| crystal | system | theory | remark | area-normalised count of contacts from film nitrogen to electrode molybdenum [per nm²] | shortest distance from a film nitrogen atom to an electrode molybdenum atom [Å] | mean separation of film N and electrode Mo atoms in contact across the interface [Å] | area-normalised count of contacts from film indium to electrode molybdenum [per nm²] | shortest distance from a film indium atom to an electrode molybdenum atom [Å] | mean separation of film In and electrode Mo atoms in contact across the interface [Å] |
|---|---|---|---|---|---|---|---|---|---|
| wurtzite Al0.67Sc0.33N(0001) film sandwiched between two Mo(110) electrodes under short-circuit boundary conditions | 8 cation planes thick, ordered alloy with zigzag chains of the rarer cation, bcc Mo strained to fit the film, single domain, with In in place of all the outermost cations at its top interface, polarized toward the top interface, at the interface that the polarization points toward | r²SCAN+rVV10 | not checked against measurements; an interface reacted; the film reconstructed here | 10.9 | 2.01 | 2.06 | 19.3 | 2.80 | 3.09 |